Simulation summary

formula	space group	system	method	spacing of the W-W neighbours stretched most by the load at 0% strain in tension [Å]	spacing of the W-W neighbours stretched most by the load at 1% strain in tension [Å]	spacing of the W-W neighbours stretched most by the load at 2.5% strain in tension [Å]	spacing of the W-W neighbours stretched most by the load at 5% strain in tension [Å]	spacing of the W-W neighbours stretched most by the load at 7.5% strain in tension [Å]	spacing of the W-W neighbours stretched most by the load at 10% strain in tension [Å]
W	Im-3m	ordered alloy with Os on 1 of 16 W sites, neutral W15Os cell of symmetry Pm-3m, in tension along [100], other stresses relaxed	r2SCAN	3.168	3.200	3.249	3.330	3.414	3.503